Calculated properties

hybrid DFT (HSE06) run on single hydrogen atom at an oxygen vacancy site in amorphous In-Ga-Zn oxide, cation ratio In:Ga:Zn = 4:2:3, mean over 3 sites with 1 In + 1 Ga + 1 Zn around the site, Fermi level at the conduction band minimum, against ½O2 and ½H2 (remark: a learned potential made the glass; not checked against measurements; some of its traps are shallow in r2SCAN, and may ionise in a larger cell) finished: formation energy in charge state -1 = 4.60 eV
DFT (r2SCAN) run on O_i in a-In-Ga-Zn-O (In:Ga:Zn = 1:3:2), at a site where it rests at charge 0 as a peroxide ion, with O bonded to Ga at 1.89 Å, In at 2.13 Å, and O bonded to Ga at 1.93 Å, In at 2.55 Å, Fermi level at the conduction band minimum, against ½O2 (remark: a learned potential made the glass; not checked against measurements, and a related check on crystals missed; a single hole may be bound too weakly; one site in one model) finished: formation energy in charge state -1 = 0.14 eV
r2SCAN+rVV10//rev-vdW-DF2 run on adsorbed SiCl₃ on Co/Si-terminated CoSi(100) (remark: the same calculation in rev-vdW-DF2 missed its lab check; the slab's lower magnetic state isn't used) finished: energy of formation from HCl(g), SiH₄(g) and H₂(g) = -4.00 eV
RPBE//rev-vdW-DF2 run on H* on Ru(0001) with 3.9 pre-adsorbed C₂H₅* per nm², 1.02 nm² cell (remark: the same calculation in rev-vdW-DF2 missed its lab check on clean surfaces) finished: E_form (ref. H₂(g)) = -0.41 eV, ΔE_ads relative to the clean surface (positive = weaker adsorption) = 0.06 eV